Calculated properties

- Na4Be3Si3As2 in Pmm2: r2SCAN+rVV10 ΔH_f -0.26 eV atom⁻¹
- Li2Th3Sb2O4 in R-3m: r2SCAN meta-GGA ΔH_f -2.59 eV atom⁻¹